When B₂O₆PtSr (R3̄, no. 148) (under an applied pressure of 6 GPa) is calculated with GGA-PBEsol, the softest optical mode frequency at q = 0 (negative if unstable) is 126.2 1/cm, the ε_∞ (isotropic average) is 4.466, the n_avg (long-wavelength limit, mean over directions) is 2.113 and the Δn (n_e − n_o) is -0.395.

We ran GGA-PBEsol on Ge₂MgPdSr (I4̄m2, no. 119) and found that its softest optical mode frequency at q = 0 (negative if unstable) is 87.79 1/cm, its e-ph resistivity at room temperature (I ∥ ab) is 15.78 μΩ cm, its phonon-induced electrical resistivity in the c direction at room temperature is 17.79 μΩ cm, its electron-phonon mass enhancement parameter λ is 0.265 and its electron mean free path (EMFP) at room temperature is 11.95 nm.

We ran PET-MAD-S 1.6 (machine-learned potential) on ordered CaHf₀.₅Zr₀.₅Sb₀.₅P₁.₅ (Pm, no. 6) (biaxially strained by +1% in the (001) plane) and found that its softest optical mode frequency at q = 0 (negative if unstable) is 70.02 1/cm.

We ran r2SCAN+D3(BJ) on HfSn2Te6 (P-3m1) and found that its softest optical mode frequency at q = 0 (negative if unstable) is 14.47 1/cm.